Task: estimate the r2SCAN meta-GGA result for PdPtGeSi (Pc) (2/2 SL).
Answer: mean distance from Pd to its 6 nearest neighbours 2.553 Å and mean distance from Pt to its 6 nearest neighbours 2.556 Å